DFT results

We ran r2SCAN shifted to the HSE06 gap + spin-orbit coupling on SrPbSe2 in P4/mmm, no. 123 and found that its refractive index at long wavelengths is 3.49, its electronic permittivity is 12.2, its refractive index at 589 nm is 3.91, its birefringence at long wavelengths is 0.110, its birefringence at 589 nm is 0.148 and its onset of direct absorption at 1 per μm is 0.64 eV.
We ran r²SCAN on MgPd2In in Cmcm and found that its elastic constant (C11) is 142 GPa, its elastic constant (C12) is 114 GPa, its elastic constant (C13) is 107 GPa, its elastic constant (C22) is 196 GPa, its elastic constant (C23) is 56.1 GPa and its elastic constant (C33) is 192 GPa.
When Sc2AlVO6 in R3, no. 146 is calculated with r2SCAN+U shifted to the HSE06 gap, the refractive index at 589 nm (across c) is 2.06 and the refractive index at 589 nm (along c) is 2.00.
When C16H10BrF3N2O in P-1, no. 2 is calculated with r2SCAN + spin-orbit coupling, the valence spin splitting is 0.00 meV, the valence spin splitting coefficient α is 0.00 eV Å, the conduction spin splitting is 0.00 meV and the conduction spin splitting coefficient α is 0.00 eV Å.